First-principles data

Y₄SiAsS₂ (P2/m), Sn replacing Si (SnSi), substituted fraction x = 1/4; DFT-PBEsol; substitution energy: 0.59 eV
SrMgAu₂Ge₂(112̄0) (P3̄m1), 6.6 Å thick; r2SCAN+SOC; work function: 3.56 eV
Ba₂Mg₆Ge₃ (P31m), Si replacing Ge (SiGe), substituted fraction x = 1/9; MS-PBEl (remark: doubtful: the cell isn't fully relaxed); substitution energy: 0.44 eV
KLiZnO₂ (C2/m), Cd replacing Zn (CdZn), substituted fraction x = 1/6; PBE0; theoretical widest gap near the Fermi level: 4.396 eV; theoretical gap between filled and empty levels: 4.396 eV
In₇GaSe₈ (Cm); r2SCAN+D3(BJ)-ATM; volume: 29.1 Å³/atom
Li₂TlBiCl₆ (R3̄), neutral native Tl interstitial (Tlᵢ), 30-atom host supercell; SOGGA; theoretical widest gap near the Fermi level: 2.156 eV; theoretical gap between filled and empty levels: 0.508 eV
RhAl₈(100) (I4/mmm), 8.4 Å thick; MACE-MPA-0 (machine-learned potential); surface energy: 0.93 J/m2
L12 PtCu₃, Sn replacing Pt (SnPt), substituted fraction x = 1/8; MS-PBEl; density of states within about 0.4 eV of the Fermi level: 0.316 states/eV per atom
Ca₄BiTe₂I(100) (I4/mmm), 15.8 Å thick; DFT (LDA); theoretical smallest direct gap: 1.116 eV
SbBrCl₃ (P1), neutral Cl antisite on the Br site (ClBr) (site 1 of 2), 30-site supercell, all Δμ = 0 relative to the elemental phases; DFT (LDA) (remark: doubtful: it includes the strain energy of another functional's geometry); formation energy: -0.10 eV
FeB-type ZrGe(110), 3.4 Å thick; HISS+SOC; density of states within about 0.2 eV of the Fermi level: 0.476 states/eV per atom
Y₈P₃Te₄Se (R3̄m), La replacing Y (LaY) (next to 3 P and 3 Te), substituted fraction x = 1/16; DFT-r2SCAN; substitution energy: -0.08 eV
HP2-SiS₂, W replacing Si (WSi) (site 1 of 3), substituted fraction x = 1/12; r2SCAN0; theoretical widest gap near the Fermi level: 2.954 eV; theoretical gap between filled and empty levels: 2.954 eV; net spin moment of the cell: 2 μB; largest spin moment on one atom: 1.194 μB
BaSr3Pd (I4mm), neutral Ba interstitial, 25-atom cell, from the pure elements; DFT-PBEsol; formation energy: 1.37 eV
PuOI (P4/nmm); sX-LDA; largest spin moment on one atom: 5.031 μB
ScAg₈Zn₂ (C2/m); optPBE-vdW; theoretical band gap: 0.00 eV